DFT results

When the undissociated 60° dislocation in cubic ZnTe [F-43m, cubic] (Burgers vector 1/2⟨110⟩, line along ⟨110⟩, glide plane (111), core structure: glide set, with a 5/7 ring and a single period, dipole array with cores 21 Å apart) is calculated with DFT-r2SCAN (remark: not checked against measurements), the lowest Voronoi volume change per atom with respect to the bulk, Te core is -6.4 % and the maximum change in atomic Voronoi volume relative to bulk at the Te core is 15.5 %.